## FePt2Ni6 (C2/m)
DFT-PBEsol results
bulk modulus K: 236 GPa